{"compound": "Ca4Al3Si", "space_group": "Pmm2, #25", "system": "As_Si center, 1 out of 4", "method": "LDA", "mean density of states in a window of roughly ±0.4 eV centred on EF [states/eV per atom]": 0.615}
{"compound": "CrWN2", "space_group": "Cm, #8", "system": "Co_Cr center, 1 out of 8", "method": "PBEsol", "mean density of states in a window of roughly ±0.4 eV centred on EF [states/eV per atom]": 0.433, "spin polarization near EF [%]": 4.92, "total spin moment ms of the cell [μ_B]": 1.098, "largest local spin magnetic moment μ_spin [μ_B]": 2.139}
{"compound": "YPtPdIn", "space_group": "F-43m, #216", "system": "Cu_Pt center, 1 out of 8", "method": "HSE12s", "mean density of states in a window of roughly ±0.4 eV centred on EF [states/eV per atom]": 0.404}
{"compound": "RuCo2NiAl4", "space_group": "P4/mmm, #123", "system": "N_i[0] center, simulation box of 32 atoms", "method": "r²SCAN", "mean density of states in a window of roughly ±0.4 eV centred on EF [states/eV per atom]": 0.396}
{"compound": "TbRh3B", "space_group": "Pm-3m", "system": "neutral Tb vacancy, 35-atom cell", "method": "PBEsol", "mean density of states in a window of roughly ±0.4 eV centred on EF [states/eV per atom]": 1.762, "spin polarization near EF [%]": -67.21, "total spin moment ms of the cell [μ_B]": 39.64, "largest local spin magnetic moment μ_spin [μ_B]": 6.054}
{"compound": "blue gold (AuIn2)", "system": "Hf_In center, with 6.25% hafnium", "method": "r²SCAN", "mean density of states in a window of roughly ±0.4 eV centred on EF [states/eV per atom]": 0.359}
{"compound": "Hf2Ti2Al3", "space_group": "Cmmm", "system": "neutral Al-on-Ti antisite, 28-atom cell", "method": "LDA", "mean density of states in a window of roughly ±0.4 eV centred on EF [states/eV per atom]": 0.659}
{"compound": "NbTi5Si6", "space_group": "Immm, #71", "system": "Al_Si center (site 1 of 3), 1 out of 12", "method": "SOGGA", "mean density of states in a window of roughly ±0.4 eV centred on EF [states/eV per atom]": 0.598}
{"compound": "VWRh6", "space_group": "P-6m2, #187", "method": "PBEsol", "mean density of states in a window of roughly ±0.4 eV centred on EF [states/eV per atom]": 0.690}
{"compound": "Cu5SnAs", "space_group": "P4/mmm, #123", "system": "Pb_As center, 1 out of 4", "method": "HSE06", "remark": "doubtful", "mean density of states in a window of roughly ±0.4 eV centred on EF [states/eV per atom]": 0.237}
{"compound": "NbTi5C6", "space_group": "P2/m, #10", "system": "Nb_Ti[0] center (site 2 of 3), simulation box of 24 atoms", "method": "r²SCAN", "mean density of states in a window of roughly ±0.4 eV centred on EF [states/eV per atom]": 0.233}
{"compound": "Zr4AuIn3", "space_group": "P4/mmm, #123", "method": "HSE06", "mean density of states in a window of roughly ±0.4 eV centred on EF [states/eV per atom]": 0.506}